{"compound": "(11-20) KNaTeBr6 surface", "space_group": "P312", "system": "11.0 Å film", "method": "LDA", "calculated Eg [eV]": 0.6}
{"compound": "BaCa3Ge2 (barium calcium germanide)", "space_group": "Pmc2_1", "method": "rev-vdW-DF2", "calculated Eg [eV]": 0.2}